Computed values

With rev-vdW-DF2//r²SCAN+rVV10, we obtain for the etch step (*Ge)(*GeH)Ge(OH)2 + H2O(g) + H2O(g) → (*GeH)Ge(OH)3 + *GeH + H2O(g) (H2O breaking the Ge-Ge back bond, with a second H2O as the proton's relay; once the site has reacted with 1 H2O) on H-terminated Ge(110) (one H per surface Ge atom) (computational cell spanning 1.36 nm² in the surface plane) (remark: r2SCAN+rVV10 missed its lab check on barriers) an activation barrier relative to the adsorbed reactants of 0.98 eV, a transition-state energy relative to the separated reactants of -0.03 eV and a ΔE‡_rev (adsorbed products → TS) of 0.58 eV. With ωB97M-V//r²SCAN+rVV10 with a CCSD(T) cluster correction, we obtain for the etch step (*O)2SiF2 + F(g) → (*O)SiF3 + *O• (F• breaking the Si-O back bond, from the Si side; once the site has reacted with 1 HF) on α-cristobalite SiO2(101), θ(F) = 4.9 nm⁻² (simulation cell with a 1.63 nm² cross-section parallel to the surface) (remark: this method missed its lab check on barriers; a barrierless path may exist; semilocal DFT tends to lower or remove radicals' barriers) an activation barrier relative to the adsorbed state of 0.25 eV, a backward reaction barrier of 0.87 eV and an overall activation energy, taken as the largest climb from any state to a later one of 0.32 eV. Calculations on the reaction SiH2Cl* → SiH2* + Cl* (decomposition of an adsorbed fragment; the group's Cl moves to a surface Si atom that is three or more bonds from its site, and its Si atom bonds to a surface Si atom that is two bonds from its site) at the two atoms of one dimer (Ge-SiH2Cl and Ge-Cl) on Si(001)-(2×1), bare except at the reaction site (cell cross-section 2.36 nm² parallel to the surface) with rev-vdW-DF2//r²SCAN+rVV10 (remark: r2SCAN+rVV10 missed its lab check on barriers; a state with two lone dangling bonds may have a lower, spin-polarized form; the reference surface relaxed to a lower form) yield an activation energy Ea of 0.46 eV and a backward reaction barrier of 0.79 eV. With PBE0-D3(BJ) on r²SCAN+rVV10 geometries, we obtain for the reaction Si-N + CH3OH → Si-OCH3 + H-N of one molecule with one Si-N bond in amorphous Si2N2O (at one 1.69 Å bond picked as typical, with the attacked Si bonded to 1 O and 3 N, and the leaving N to 3 Si at angles of 90° and 156° to the bond) (remark: barely checked against measurements; a learned potential made the glass; other bonds change too; probably about 0.2 eV too low, to judge by coupled cluster on molecules; includes the molecule's move from another atom, where it may react more easily; the attacked bond doesn't fully break) an ETS − E(lowest state of the molecule beside the bond) of 1.78 eV. With r²SCAN+rVV10, we obtain for the ligand transfer F* + SiCl(CH3)3 → Cl* + SiF(CH3)3, which hands Cl to a top Sc atom (originally bonded to 5 F) on ScF3(100) at its fivefold site (1.62 nm² cell) (remark: this method missed its lab check on barriers) an activation barrier relative to the adsorbed state of 0.71 eV, a transition-state energy relative to the separated reactants of -0.38 eV and a barrier for the reverse step, starting from the adsorbed products of 0.86 eV. With r²SCAN+rVV10, we obtain for the etch step (*N)SiF3 + HF(g) + H2O(g) → *NH + H2O(g) + SiF4(g) (HF breaking the last Si-N back bond, with H2O as the proton's relay; once the site has reacted with 2 HF; the site also has a dative bond) on β-Si3N4(0001) with 6.0 NH2 and 6.0 NH per nm² (1.50 nm² cell) (remark: this method missed its lab check on barriers; the reference surface relaxed to a lower form) an activation barrier relative to the adsorbed state of 1.38 eV, a transition-state energy relative to the separated reactants of -0.19 eV, a barrier for the reverse step, starting from the adsorbed products of 1.87 eV and an overall activation barrier including product desorption (maximum energy increase from any state to a subsequent one) of 1.49 eV. With RPBE//r²SCAN+rVV10, we obtain for the etch step (*N)2(*NH)GaF → the surface without it + GaF(g) (GaF leaving; once the site has reacted with 1 HF) on bare GaN(10-10) (0.99 nm² cell) (remark: not checked against measurements; a spin crossing wasn't calculated; it's only for a move to another site; the saddle may be that of another motion) a reaction barrier of 2.99 eV, a ΔE‡_rev (adsorbed products → TS) of 0.15 eV and an overall Ea (max. rise from any state to a later one, incl. desorption) of 4.87 eV. With r²SCAN+rVV10, we obtain for the etch step (*Si)2(*SiH)Si• + NF3(g) → (*Si)2(*SiH)SiF + NF2(g) (the dangling bond taking F from NF3) on (100) silicon with a 2×1 dimer reconstruction and every dimer atom singly H-terminated (computational cell spanning 1.18 nm² in the surface plane) (remark: this method missed its lab check on barriers; semilocal DFT tends to lower or remove radicals' barriers) an activation barrier relative to the adsorbed reactants of 0.14 eV, a transition-state energy relative to the separated reactants of -0.03 eV, a ΔE‡_rev (adsorbed products → TS) of 3.40 eV and an overall Ea (max. rise from any state to a later one, incl. desorption) of 0.18 eV. Calculations on the ligand transfer F* + Zn(C2H5)2 → C2H5* + ZnF(C2H5), which hands C2H5 to a top Al atom (originally bonded to 4 F and 2 O) on AlOF in the amorphous phase (simulation cell with a 1.39 nm² cross-section parallel to the surface) with rev-vdW-DF2//r²SCAN+rVV10 (remark: r2SCAN+rVV10 missed its lab check on barriers; one site of one small amorphous model; the starting site has a lower form) yield an activation barrier relative to the adsorbed state of 1.05 eV, a transition-state energy relative to the separated reactants of 0.54 eV and a barrier for the reverse step, starting from the adsorbed products of 0.25 eV. With r²SCAN+rVV10, we obtain for the reaction O-InMe2* + H2O → O-InMe(OH)* + CH4 (co-reactant's ligand exchange; following O-H* + InMe3 → O-InMe2* + CH4; the grafted In is bonded to one O and one OH of the surface) on hydroxylated monoclinic-phase HfO2(-111) at 2.3 terminal plus 2.3 bridging OH per nm² (calculated in a cell of 1.31 square nanometers) (remark: this method missed its lab check on barriers; a higher saddle may lie on the way; a lower path may exist; the barrier may be largely the molecule's release from another site) an energy barrier relative to the adsorbed reactants of 1.17 eV, a transition-state energy relative to the separated reactants of -0.25 eV and a ΔE‡_rev (adsorbed products → TS) of 1.73 eV. Calculations on the ligand transfer F* + Ga(NMe2)3 → NMe2* + GaF(NMe2)2, which hands NMe2 to a top Ga atom (originally bonded to 3 F and 2 O) on fluorinated β-Ga2O3(010), with 11.6 F per nm² (1.37 nm² cell) with r²SCAN+rVV10 (remark: this method missed its lab check on barriers; a higher saddle may lie on the way; the surface is metastable, as it has a lower form) yield an activation barrier relative to the adsorbed state of 1.48 eV, a transition-state energy relative to the separated reactants of -2.45 eV, a barrier for the reverse step, starting from the adsorbed products of 1.37 eV and an overall activation barrier including product desorption (maximum energy increase from any state to a subsequent one) of 2.71 eV. With r²SCAN+rVV10, we obtain for the reaction O-H* + InCp → O-In* + CpH (first ligand exchange) on a-InGaZnO4 (6.9 OH/nm²) (calculated in a cell of 1.16 square nanometers) (remark: this method missed its lab check on barriers; a higher saddle may lie on the way; one patch of a glass that a learned potential made) an energy barrier relative to the adsorbed reactants of 0.80 eV, a transition-state energy relative to the separated reactants of -0.26 eV, a ΔE‡_rev (adsorbed products → TS) of 0.54 eV and an overall Ea (max. rise from any state to a later state, incl. desorption) of 0.83 eV. With HSE06-D3(BJ)//r²SCAN+rVV10, we obtain for the etch step SF4(g) → 2 F (each on 1 In) + SF2 (on 1 P) (SF4 breaking its S-F bond) on bare InP(110) surface (simulation cell with a 1.47 nm² cross-section parallel to the surface) (remark: not checked against measurements; the saddle may be that of another motion) a reaction barrier with respect to the path's starting point of 0.19 eV, a transition-state energy relative to the separated reactants of -0.52 eV and a backward reaction barrier of 0.84 eV. Calculations on the reaction C2H5* → H* + C2H4(g) (β-hydride elimination; the group's β H atom goes to a surface Sb atom that is three or more bonds from its site) at two bonded surface atoms (In-C2H5 and bare Sb) on otherwise clean InSb(110) (1.80 nm² cell) with r²SCAN+rVV10 (remark: not checked against measurements) yield a barrier height with respect to the start of the path of 1.59 eV, a ΔE‡_rev (adsorbed products) of 0.09 eV and an effective energy barrier including the desorption step (largest climb from any state to any later state) of 1.70 eV. With rev-vdW-DF2//r²SCAN+rVV10, we obtain for the reaction O-InMe2* + H2O → O-InMe(OH)* + CH4 (co-reactant's ligand exchange; following O-H* + InMe3 → O-InMe2* + CH4; the grafted In is bonded to one O and one OH of the surface) on hydroxylated α-Al2O3(0001) surface with 15.3 nm⁻² of bridging OH (calculated in a cell of 1.37 square nanometers) (remark: r2SCAN+rVV10 missed its lab check on barriers) an energy barrier relative to the adsorbed reactants of 0.99 eV, a transition-state energy relative to the separated reactants of 0.30 eV and a ΔE‡_rev (adsorbed products → TS) of 1.25 eV. Calculations on the reaction AlMe2* → AlMe* + Me* (further dissociation; following AlMe3 → AlMe2* + Me*; the grafted Al is bonded to two O and one Zn of the surface) on wurtzite-structured ZnO(10-10) with no adsorbates (cell cross-section 1.34 nm² parallel to the surface) with ωB97M-V//r²SCAN+rVV10 (remark: not checked against measurements) yield an activation energy Ea of 0.62 eV and a backward reaction barrier of 0.64 eV. Calculations on the reaction NH2* → NH* + H* (decomposition of an adsorbed fragment; the group's H moves to a surface C atom that is bonded to its site) at two bonded surface atoms (C-NH2 and bare C) on otherwise hydrogen-covered diamond (110) surface (calculated in a cell of 1.07 square nanometers) with HSE06-D3(BJ)//r²SCAN+rVV10 (remark: r2SCAN+rVV10 missed its lab check on barriers) yield an Ea of 1.78 eV and a ΔE‡_rev of 1.76 eV.